DFT results

Compound; System; Method; Remark; Hirshfeld magnetic moment of Ag [Bohr magnetons]; net spin moment [Bohr magnetons]
single Ag atom on freestanding 1T-HfS₂ monolayer with one S vacancy in the top S layer; at its adsorption site for approach from above; r2SCAN+rVV10; the spin state depends on the k-mesh; 0.01; 1